Task: estimate the r2SCAN result for L12 NbRu3 ((001) biaxial strain, ε = -0.8%).
Answer: density of states within about 0.2 eV of the Fermi energy 1.046 states/eV per atom, Fermi velocity averaged over the Fermi surface 5.145 10⁵ m/s, E_strain 1.954 meV/atom and direction-averaged in-plane stress σ_ip (positive for tension) -2.950 GPa

Q: What does PBE give for MgCoO2 in R-3m (remark: doubtful: it includes the strain energy of another functional's geometry)?
A: The heat of formation is -1.70 eV/atom.